Computed values

DFT-r2SCAN run on SmAu2Si2 (space group I4/mmm) finished: bulk modulus K = 126 GPa
DFT-r2SCAN run on WFeRhIr (space group I-4m2) finished: mean atoms-in-molecules (AIM) charge on W = 1.01 e, mean atoms-in-molecules (AIM) charge on Fe = 0.50 e, mean atoms-in-molecules (AIM) charge on Rh = -0.54 e, mean atoms-in-molecules (AIM) charge on Ir = -0.97 e
DFT-r2SCAN run on K3Rh(C2O4)2Cl2·4H2O (space group C2/m) finished: single-crystal elastic constant C44 = 10.2 GPa, single-crystal elastic constant C55 = 13.1 GPa, single-crystal elastic constant C66 = 14.2 GPa, single-crystal elastic constant C15 = 3.3 GPa, single-crystal elastic constant C25 = 1.7 GPa, single-crystal elastic constant C35 = 5.9 GPa
DFT-r2SCAN run on Ca3AgO (space group Pm-3m) finished: theoretical bandgap = 0.0 eV
DFT-r2SCAN run on Nb3Mo3B4 (space group Amm2) finished: bulk modulus K = 283 GPa
DFT-r2SCAN run on PtCuAu (space group Cmcm) finished: lightness in the CIE L*a*b* color space = 84, color coordinate a* = -2, yellowness (b*) = 7, C* = 8
DFT-r2SCAN run on Sr4IrIn (space group C2/c) finished: average volume per atom = 35 Å^3/atom
DFT-r2SCAN run on Sc8MnGa2 (space group Immm) finished: average volume per atom = 22 Å^3/atom
r2SCAN+rVV10 shifted to the HSE06 gap run on C10H9ClO3 (space group P-1) finished: refractive index n (λ → ∞) = 1.87, ε_inf = 3.49, index of refraction n for 589 nm light = 1.99, zero-frequency electronic birefringence Δn(0) = 0.579, birefringence at 589 nm = 0.790, photon energy at which the direct absorption coefficient reaches 1 μm⁻¹ = 3.06 eV
DFT-r2SCAN run on TiNb3N4 (space group Pm-3m) finished: plasma frequency = 9.68 eV, rms electron group velocity at EF = 9.11 ×10⁵ m/s, interconnect figure of merit ρλ = 4.89 ×10⁻¹⁶ Ω m²
DFT-r2SCAN run on Cu2Sn (space group Fd-3m) finished: D(EF) with spin-orbit interaction = 0.33 per eV per atom
DFT-r2SCAN run on BaHgCr2O8 (space group R-3) finished: avg. Bader vol. (Ba) = 23.6 Å³, avg. Bader vol. (Hg) = 17.4 Å³, avg. Bader vol. (Cr) = 7.1 Å³, avg. Bader vol. (O) = 14.8 Å³
DFT-r2SCAN run on Cr2Rh (space group Fd-3m) finished: modulus of rigidity = 129 GPa, elastic modulus = 335 GPa, Poisson's ratio = 0.29, theoretical density = 9.44 g/cm3, K = 271 GPa, universal anisotropic index = 0.11
DFT-r2SCAN run on Hf2Ni3Zn (space group P4mm) finished: imaginary part of the dielectric constant due to interband transitions at 0.5 eV = 32, imaginary part of the dielectric constant due to interband transitions at 0.75 eV = 19, imaginary part of the dielectric constant due to interband transitions at 1 eV = 11, imaginary part of the dielectric constant due to interband transitions at 1.25 eV = 16, imaginary part of the dielectric constant due to interband transitions at 1.5 eV = 16, imaginary part of the dielectric constant due to interband transitions at 2 eV = 17
DFT-r2SCAN run on V6ZnGa2 (space group P-1) finished: single-crystal elastic constant C11 = 209 GPa, single-crystal elastic constant C12 = 58.4 GPa, single-crystal elastic constant C13 = 62.3 GPa, single-crystal elastic constant C22 = 222 GPa, single-crystal elastic constant C23 = 81.2 GPa, single-crystal elastic constant C33 = 262 GPa
r2SCAN+rVV10 run on Ba2BeZrS5 (space group Cmc2_1) finished: mean atoms-in-molecules (AIM) charge on Ba = 1.48 e, mean atoms-in-molecules (AIM) charge on Be = 1.67 e, mean atoms-in-molecules (AIM) charge on Zr = 2.22 e, mean atoms-in-molecules (AIM) charge on S = -1.37 e